Q: What does PET-MAD-S 1.6+D3(BJ) (machine-learned potential) give for K2InH5 (P4/mmm)?
A: The elastic tensor component C44 is 10.65 GPa, the ν_VRH is 0.237, the speed of sound (longitudinal, polycrystalline) is 3.498 km s⁻¹, the shear sound speed (polycrystalline) is 2.054 km s⁻¹ and the Debye temperature from elastic wave velocities is 262.7 K.

Q: What does EAM (force field) give for CuAg (P-3m1)?
A: The elastic tensor component C44 is 29.34 GPa, the ν_VRH is 0.370, the speed of sound (longitudinal, polycrystalline) is 4.025 km s⁻¹, the shear sound speed (polycrystalline) is 1.829 km s⁻¹ and the Debye temperature from elastic wave velocities is 249.5 K.

Q: What does MACE-MPA-0 (machine-learned potential) give for Zr2CuAs4 (P-4m2)?
A: The elastic tensor component C44 is 67.03 GPa, the ν_VRH is 0.289, the speed of sound (longitudinal, polycrystalline) is 5.307 km s⁻¹, the shear sound speed (polycrystalline) is 2.890 km s⁻¹ and the Debye temperature from elastic wave velocities is 363.3 K.

Task: estimate the PET-OMAD-S (machine-learned potential) result for In4PN2Sb (P-4m2).
Answer: elastic tensor component C44 29.29 GPa, ν_VRH 0.356, empirically predicted hardness H_V 3.755 GPa, speed of sound (longitudinal, polycrystalline) 4.272 km s⁻¹, shear sound speed (polycrystalline) 2.019 km s⁻¹ and Debye temperature from elastic wave velocities 242.2 K

Task: estimate the PBEsol result for CaYCdAg (F-43m).
Answer: elastic tensor component C44 34.11 GPa, orientationally averaged unscreened plasma frequency 4.527 eV, direction-averaged ρλ 13.51 10⁻¹⁶ Ω m², ν_VRH 0.303, speed of sound (longitudinal, polycrystalline) 3.838 km s⁻¹ and shear sound speed (polycrystalline) 2.042 km s⁻¹

Q: What does PET-OMat-S (machine-learned potential) give for ScInPbCl6 (P312)?
A: The elastic tensor component C44 is 4.76 GPa, the ν_VRH is 0.356, the speed of sound (longitudinal, polycrystalline) is 2.512 km s⁻¹, the shear sound speed (polycrystalline) is 1.189 km s⁻¹ and the Debye temperature from elastic wave velocities is 123.8 K.

Q: What does SevenNet-0 (machine-learned potential) give for LaAuPd2 (R3m)?
A: The elastic tensor component C44 is 13.56 GPa, the ν_VRH is 0.407, the speed of sound (longitudinal, polycrystalline) is 3.123 km s⁻¹, the shear sound speed (polycrystalline) is 1.238 km s⁻¹ and the Debye temperature from elastic wave velocities is 149.6 K.

Q: What does MACE-MPA-0 (machine-learned potential) give for Ti4GaSi (I422)?
A: The elastic tensor component C44 is 62.77 GPa, the ν_VRH is 0.328, the speed of sound (longitudinal, polycrystalline) is 6.577 km s⁻¹, the shear sound speed (polycrystalline) is 3.329 km s⁻¹ and the Debye temperature from elastic wave velocities is 441.5 K.

Q: What does PET-OMAD-S+D3(BJ) (machine-learned potential) give for AlGa4N5 (I4/m)?
A: The elastic tensor component C44 is 229.2 GPa, the ν_VRH is 0.225, the speed of sound (longitudinal, polycrystalline) is 8.233 km s⁻¹, the shear sound speed (polycrystalline) is 4.903 km s⁻¹ and the Debye temperature from elastic wave velocities is 776.5 K.

Task: estimate the GFN1-xTB (tight binding) result for InB4NP4 (R3m).
Answer: elastic tensor component C44 63.68 GPa, ν_VRH 0.245, speed of sound (longitudinal, polycrystalline) 8.101 km s⁻¹, shear sound speed (polycrystalline) 4.708 km s⁻¹ and Debye temperature from elastic wave velocities 663.9 K

Q: What does SevenNet-0 (machine-learned potential) give for SrPbO3 (strontium plumbate) (R-3)?
A: The elastic tensor component C44 is 36.31 GPa, the ν_VRH is 0.333, the speed of sound (longitudinal, polycrystalline) is 4.519 km s⁻¹, the shear sound speed (polycrystalline) is 2.259 km s⁻¹ and the Debye temperature from elastic wave velocities is 296.3 K.

Q: What does PET-MAD-S 1.6 (machine-learned potential) give for Hf3Rh2Pt (P4/mmm)?
A: The elastic tensor component C44 is 33.57 GPa and the ν_VRH is 0.457.